Simulation summary

Within DFT (r2SCAN), SrMg₂Ag₄ intermetallic (I4/mmm) is found to have a ρ_ab (phonon-limited, 300 K) of 11.04 μΩ cm, a phonon contribution to the c-axis resistivity at 300 K of 10.73 μΩ cm, an electron-phonon coupling constant λ of 0.276 and an average distance an electron travels between collisions at 300 K of 14.66 nm.